DFT results

The reaction O-H* + WF6 → O-WF5* + HF (first ligand exchange) on α-quartz SiO2(10-10) with 7.6 vicinal silanols per nm² (1.31 nm² surface cell) was studied in r²SCAN+rVV10, where its q_Bader of the reacting W atom at the TS equals 3.46 e and its q_Bader of the reacting F atom at the TS equals -0.69 e.